Simulation summary

When monoclinic K₃NaSe₄O₁₀ (Pm) is calculated with r2SCAN (remark: doubtful), the directionally averaged hole effective mass (harmonic mean) is 5.516 m_e.

When orthorhombic SnZnSe₂ (Pmmn) is calculated with r2SCAN (remark: doubtful: it includes the strain energy of another functional's geometry), the ΔEf is -0.52 eV per atom.